Compound & Space group & Method & Calculated E_gap [eV] \\
\hline
CaZnSiO4·H2O & Cc & DFT (PBEsol) & 3.8 \\